DFT results

Compound; Space group; Case; Theory; Result
InNb3O9; Cc; -; r²SCAN; volume 12.3 Å³ per atom
TiTaO4; I41md; (100) surface; r²SCAN; E_vac − E_VBM 4.30 eV
GaNY3; Pm-3m, #221; (110) face; r2SCAN+rVV10; vacuum work function 2.80 eV
MoSI; F-43m; -; DD-r2SCANH with spin-orbit coupling; theoretical band gap 1.79 eV